Calculated properties

Y$_5$BiSe$_5$ (C2/m, No. 12) by r²SCAN+rVV10 → elastic stiffness constant C$_{46}$ -1.3 GPa